formula  space group  system  method  remark  highest-frequency Γ mode without LO–TO splitting [cm⁻¹]
CrMo3Ru2  R-3m  +2.4% biaxial strain in the (11-20) plane, other dimensions held  r²SCAN  without LO-TO splitting  353